formula  system  theory  remark  result
amorphous HfSiO4  reaction Si-O + NH3 → Si-NH2 + H-O of one molecule with one Si-O bond, at one 1.59 Å bond picked as typical, with the attacked Si bonded to 4 O, and the leaving O to 1 Si and 1 Hf at an angle of 157° to the bond  r2SCAN+rVV10  this method missed its lab check on reaction energies; a learned potential made the glass; other bonds change too; the search is unsure in glasses with a metal; the attacked bond doesn't fully break  E(product) − E(empty glass) − E(free molecule) 0.40 eV
the reaction H2O2* → OOH* + H* on Pt(111)  -  RPBE//rev-vdW-DF2  not checked against measurements  reaction energy with each species adsorbed separately 0.40 eV
loss of one H atom from adsorbed HCHO to the Ru(0001) surface, leaving HCO* and H*, at a C2H5 precoverage of 5.9 per nm²  1.02 nm² of surface per periodic cell  optB88-vdW//rev-vdW-DF2  not checked against measurements; the layer rearranges into a higher form than its reference, and a lower one may exist; an adsorbed state may be short-lived  reaction energy with each species adsorbed separately -0.25 eV
CH3N(CH3)CH2C(CH3)O_ads → CH3CCH2N(CH3)CH3_ads + O_ads on aluminum-terminated NiAl(100)  -  optB88-vdW//rev-vdW-DF2  not checked against measurements  reaction energy with each species adsorbed separately -1.14 eV
cleavage of adsorbed SiH3Cl to adsorbed SiH3 plus adsorbed Cl on Ni/Si-terminated NiSi(111) precovered to 1.9 dmap per nm²  1.54 nm² cell, dmap: 1-dimethylamino-2-propoxide  RPBE//rev-vdW-DF2  not checked against measurements; the layer has a lower arrangement that the search missed  reaction energy with each species adsorbed separately -0.96 eV
otherwise H-covered Si(001)-2×1, with its top layer of Ge  reaction B(C2H5)2* → BH(C2H5)* + C2H4(g) (β-hydride elimination; the group's β H atom goes to the B atom that bore the alkyl) at the two atoms of one dimer (Ge-B(C2H5)2 and Ge-H), calculated in a cell of 2.36 square nanometers  rev-vdW-DF2//r2SCAN+rVV10  not checked against measurements  energy of the separated products relative to the initial state 1.60 eV
*Si3H8 decomposition to *SiH3SiH2 + *SiH3 over the Si-terminated (10-12) facet of TaSi2 already covered by 6.5 I adatoms per nm²  1.53 nm² of surface per periodic cell  r2SCAN+rVV10//rev-vdW-DF2  not checked against measurements; the surface itself rearranges; an adsorbed state may be short-lived; it may split as it lands; the layer rearranges into a higher form than its reference, and a lower one may exist; the search may have missed a lower arrangement of the layer  reaction energy with each species adsorbed separately 1.57 eV
β-Si3N4(0001) with 6.0 NH2 and 6.0 NH per nm²  etch step (*N)SiF3 + HF(g) → *NH + SiF4(g) (HF breaking the last Si-N back bond; once the site has reacted with 2 HF; the site also has a dative bond), 1.50 nm² cell  r2SCAN+rVV10  not checked against measurements; other bonds change too; the by-product is still bonded; the reference surface relaxed to a lower form  energy of the adsorbed products relative to the separated reactants, before desorption -1.43 eV; E_des(product) 0.83 eV